When Ag3Cu2 (P4/mmm) is calculated with r²SCAN+SOC, the DOS near EF (about ±0.2 eV) is 0.280 states/eV per atom.
We ran HSE06 on a (010) slab of CsO3 (cesium oxide) (P2_1/c, no. 14) (9.0 Å thin film) (remark: doubtful: the cell's symmetry or starting geometry may have kept it from a lower structure) and found that its DOS near EF (about ±0.2 eV) is 0.463 states/eV per atom.
When Ni3Si4 (nickel silicide) (C2/m, no. 12) is calculated with r2SCAN, the DOS near EF (about ±0.2 eV) is 0.316 states/eV per atom.
When MgRh3In2 intermetallic (P-3m1, no. 164) is calculated with PBEsol, the DOS near EF (about ±0.2 eV) is 0.244 states/eV per atom.
When the (100) surface of ErPdAsP (P4/nmm) (3.9 Å film) is calculated with GAM (remark: doubtful), the DOS near EF (about ±0.2 eV) is 3.495 states/eV per atom.
We ran optB88-vdW on a (100) slab of LaIrSn3 intermetallic (I4mm, no. 107) (11.9 Å thin film) and found that its DOS near EF (about ±0.2 eV) is 0.397 states/eV per atom.
When a (100) slab of Ir2Pt intermetallic (I4/mmm, no. 139) (9.6 Å thin film) is calculated with r2SCAN, the DOS near EF (about ±0.2 eV) is 1.352 states/eV per atom.
When a slab cut parallel to the (100) plane of YInGaN3 (yttrium indium gallium nitride) (~11 Å thick, indexed on the ordered crystal's axes, outermost N replaced by As) is calculated with HSE06, the DOS near EF (about ±0.2 eV) is 0.062 states/eV per atom.